First-principles data

gas-phase dissociative ionization e⁻ + Al(MeCp)Me2 → Al(MeCp)Me⁺ + CH3 + 2 e⁻ / PBE0-D3(BJ)//ωB97X-D3(BJ) (remark: not checked against measurements) / thermochemical threshold Eth(0 K) 8.11 eV